Calculated properties

crystal; symmetry; theory; result
CeNiAs; No. 194; DFT-PBEsol; "C13 67.34 GPa; C33 158.2 GPa; C44 59.25 GPa; highest spin moment of any atom 0.586 μB; Poisson's ratio (Hill) 0.298; longitudinal sound speed in the polycrystalline material 4.786 km/s"
SrMgPd2; No. 166; DFT-PBEsol; "C13 21.41 GPa; C33 67.62 GPa; C44 18.81 GPa; Drude plasma energy ħω_p averaged over directions 4.953 eV; ωp (basal plane) 5.486 eV; bare c-axis plasma frequency ωp,c 3.660 eV"
WC-type RuB; -; DFT-r2SCAN; "C13 167.2 GPa; C33 761.0 GPa; C44 169.1 GPa; Poisson's ratio (Hill) 0.252; longitudinal sound speed in the polycrystalline material 7.941 km/s; transverse elastic wave velocity in the polycrystal 4.572 km/s"
AgCuAl2Se4; No. 121; BEEF-vdW; "C13 44.87 GPa; C33 73.50 GPa; C44 25.90 GPa; Poisson's ratio (Hill) 0.333; longitudinal sound speed in the polycrystalline material 4.221 km/s; transverse elastic wave velocity in the polycrystal 2.114 km/s"